Calculated properties

| Formula | System | Method | Remark | Result |
|---|---|---|---|---|
| the aqueous equilibrium [MoO3(OH)]⁻ + C6H5NO2 ⇌ [MoO3(C6H4NO2)(H2O)]⁻ | ligand, in any protonation state: picolinate | r2SCAN-D4/SMD//B3LYP-D4 with no outer waters | not checked against measurements, and ωB97M-V/SMD's mean absolute error on binding constants is 8.1 log units | log K value for the reaction at 25 °C 1.2 |
| pristine Rh(111) | surface Rh atom (bonded to 9 Rh, and to Ru of the adsorbate; level with the adsorbate-free surface's top heavy atom) beside the adsorbed product of the step Ru(dmbd)(CO)3 → Ru(dmbd)(CO)2* + CO* (dmbd = 2,3-dimethylbutadiene), at a coverage of 1.01/nm² | r2SCAN ΔSCF on r2SCAN+rVV10 geometries | its lab check passed, but had no case like this; the product may have lower forms | Rh 3d5/2 core-electron binding energy (CEBE) from E_F on a scale anchored to one measured line 306.92 eV; ΔE_B(Rh 3d5/2) relative to the substrate line -0.30 eV; initial-state term of ΔE_B(Rh 3d5/2) relative to the substrate line -0.37 eV; final-state component of the Rh 3d5/2 CLS (referenced to the substrate line) 0.07 eV |